{"formula": "Cs2Hg2PtBr8", "sg": "No. 12", "xc": "r²SCAN+rVV10", "mean Bader charge on cesium atoms [e]": 0.85, "mean Bader charge on mercury atoms [e]": 0.72, "mean Bader charge on platinum atoms [e]": 0.32, "mean Bader charge on bromine atoms [e]": -0.43}
{"formula": "Cu3(TeO3)2Cl2", "sg": "No. 12", "xc": "r²SCAN+rVV10", "effective mass of holes in the b direction [m_0]": 1.4, "valence-band hole effective mass at an angle of 6° to the reciprocal axis c* [m_0]": 3.2, "hole effective mass at 6 degrees from the crystallographic a direction [m_0]": 5.8}